BaLaMn₂O₅ (P4/mmm) by r2SCAN+U -> CIELAB lightness L* 40, CIELAB a* (+ red, − green) -2, CIE 1976 b* coordinate -9, chroma C* 9
Cs₂O₄Pu (I4/mmm) by r²SCAN -> total magnetic moment per atom 0.0 μ_B/atom
BaAu2SnSe4 (I222) by HSE -> calculated energy gap 1.2 eV
C₇H₆CuMo₂N₄O₇ (P1̄) by r2SCAN+rVV10 -> C11 73.4 GPa, C12 17.6 GPa, C13 32.5 GPa, C22 83.9 GPa, C23 18.9 GPa, C33 47.1 GPa
Cu₁₂Mo₃O₃₆S₅ (Pm) by r2SCAN+U -> ΔEf -1.3 eV/atom
BiHRb₂Zn (P2₁/m) by r2SCAN+rVV10 -> EFG tensor eigenvalue Vzz for Zn 14.7 ×10²¹ V/m², EFG asymmetry parameter η at the Zn site 0.16, absolute value of the nuclear quadrupole coupling constant of zinc 43.3 MHz, position of the highest-frequency peak in the zinc NQR spectrum 12.9 MHz, EFG tensor eigenvalue Vzz for Bi 28.3 ×10²¹ V/m², EFG asymmetry parameter η at the Bi site 0.51
Sc2NiZnC (P4/mmm) by r²SCAN -> absolute value of the nuclear quadrupole coupling constant of nickel 19.1 MHz, position of the highest-frequency peak in the nickel NQR spectrum 9.55 MHz, EFG tensor eigenvalue Vzz for Zn -3.16 ×10²¹ V/m², EFG asymmetry parameter η at the Zn site 0.00, absolute value of the nuclear quadrupole coupling constant of zinc 9.33 MHz, position of the highest-frequency peak in the zinc NQR spectrum 2.80 MHz
NiO₄W (P2₁/c) by r2SCAN+U -> me* along c 0.34 mₑ, electron effective mass me* along the b direction 0.59 mₑ, electron effective mass m* parallel to the reciprocal axis a* 20 mₑ
Au₂MgPd (P4/mmm) by r²SCAN -> unscreened plasma energy of the conduction electrons 5.67 eV, minimum unscreened plasma energy over polarizations 4.26 eV, −Re(ε)/Im(ε) at a wavelength of 633 nm 0.81, opaque-surface solar absorptance α_sol 34 %, light transmittance τv of a 10 nm layer 31 %, spectral width of the hyperbolic regime 0.00 eV
La8Co3Ni2 (C2/m) by r²SCAN -> ΔEf 0.0 eV/atom
CaMg₂N₂ (P3̄m1) by r²SCAN -> atomic volume 13 Å³ per atom
RuPtAl2 (P4/mmm) by r²SCAN -> NN Pt–Al separation 2.61 Å, NN Ru–Al separation 2.61 Å